First-principles data

Formula & Symmetry & Case & Functional & Average surface stress (fxx + fyy)/2 (positive in tension) [N/m] \\
\hline
tetragonal Cu1 Ir1 Zn2(1 1 1) surface & P4/mmm & outermost layer Cu1 Ir1 Zn2, subsurface Cu1 Ir1 Zn2 & r²SCAN & 3.4 \\
orthorhombic B3 Ni1 W3(0 0 1) surface & Cmcm & outermost layer half a layer of Ni, subsurface WB & r²SCAN & 4.3 \\
tetragonal Er2 In1 Pd2(1 1 0) surface & P4/mbm & outermost layer half a layer of In, subsurface Er & r²SCAN & 1.1 \\
orthorhombic Ge1 Si1 Ti1(0 0 1) surface & Cmcm & outermost layer Ge1 Si1 Ti1, subsurface Ge1 Si1 Ti1 & r²SCAN & 2.5 \\
orthorhombic Pt5 Ti3(0 1 0) surface & Ibam & outermost layer half a layer of Pt, subsurface half a layer of Pt and Ti & r²SCAN & 0.3 \\
monoclinic Ba1 In1 Ni1(1 0 0) surface & C2/m & outermost layer In, subsurface Ba & r²SCAN & 0.1 \\
monoclinic Ca1 O8 P2 Si1(0 0 1) surface & C2/m & outermost layer half a layer of Ca, subsurface O & r²SCAN & -0.4 \\
SmAsS & Pnma & (010) surface, ending in SmAsS over SmAsS & r²SCAN & 0.9 \\
SrSn3 & R-3m & (0001) surface, ending in Sr over 3 Sn & r²SCAN & 0.0 \\
trigonal cesium hexachlorocerate(IV) & P3̄m1 & (011̄1) slab, outermost layer 2 Cl, subsurface Cl & r²SCAN+rVV10 & 0.1 \\
triclinic C₁₄H₂₀CuN₄O₁₂Zn(1 0 0) surface & P1̄ & outermost layer O, subsurface H and HO & r²SCAN+rVV10 & 0.1 \\
NiAs-type PtSn(0001) surface & P6₃/mmc & outermost layer half a layer of Pt, subsurface Sn & r²SCAN & 1.6 \\
cubic B1 Hf1 Rh3(1 1 1) surface & Pm3̄m & outermost layer half a layer of B, subsurface HfRh₃ & r²SCAN & 2.2 \\
tetragonal Al3 Ru2(1 0 1) surface & I4/mmm & outermost layer half a layer of Al, subsurface Al and Ru & r²SCAN & 2.0 \\
orthorhombic Ga1 Pt1 Sc1(2 1 0) surface & Pnma & outermost layer Pt, subsurface Sc & r²SCAN & 1.6 \\
rhombohedral Mg2 Ni3 P1(011̄2) surface & R3̄m & outermost layer half a layer of NiP, subsurface Mg & r²SCAN & 1.5 \\
lacunar spinel GaTa₄Se₈(1 1 0) surface & - & outermost layer 2 Se, subsurface Ta & r²SCAN & 0.2 \\
monoclinic zirconium tritelluride(1 0 1̄) surface & P2₁/m & outermost layer Te, subsurface 2 Te & r²SCAN+rVV10 & -0.3 \\
orthorhombic La1 Rh5 Si2(0 1 1) surface & Immm & outermost layer half a layer of La, subsurface Rh & r²SCAN & 2.1 \\
tetragonal Mg4 Pd1 Rh1(1 0 0) surface & P4/mmm & outermost layer half a layer of Mg₂Pd, subsurface Mg₂Rh & r²SCAN & 1.5 \\
cubic Cu7 Mn1(1 1 0) surface & Fm3̄m & outermost layer half a layer of Cu, subsurface MnCu₃ & r²SCAN & 1.7 \\
hexagonal Ba1 Pd3 Sn2(101̄0) surface & P6mm & outermost layer half a layer of BaPd, subsurface Sn & r²SCAN & 1.2 \\
tetragonal La5 Tl3(1 0 1) surface & I4/mcm & outermost layer La, subsurface Tl & r²SCAN & 0.3 \\
hexagonal Cu1 Sb1 Sr1(101̄0) surface & P6₃/mmc & outermost layer Cu (out of CuSb), subsurface Sb (out of CuSb) and 2 Sr & r²SCAN+rVV10 & -0.3 \\
TbCo2Si2 & I4/mmm & (101) surface, ending in Si over Co & r²SCAN & 1.7 \\
monoclinic cobalt monogermanide(3 1 2̄) surface & - & outermost layer Ge, subsurface CoGe & r²SCAN & 2.3 \\
BiMnSnO6 & P42nm & (100) surface, ending in O over 2 O, BiMnSn, 2 O, O, O and 2 O & r²SCAN & 0.4 \\
tetragonal B4 Rh4 Th1(0 0 1) surface & P4₂/nmc & outermost layer half a layer of Th, subsurface Rh₂B₂ & r²SCAN & 2.1 \\
monoclinic UH₈C₁₄O₆(1 1 1̄) surface & C2/m & outermost layer H (out of H₂C₂), subsurface O, H, C, HC₂ (out of H₂C₂) and C & r²SCAN+rVV10 & 0.1 \\
CaIrIn4 & Pmma & (001) surface, ending in Ca over 2 In & r²SCAN & 1.4 \\
rhombohedral Fe1 Rh4 Si2(0001) surface & R3̄m & outermost layer Rh, subsurface Si & r²SCAN & 0.5 \\
orthorhombic La1 Sn1(0 1 0) surface & Cmcm & outermost layer La, subsurface Sn & r²SCAN & 0.8 \\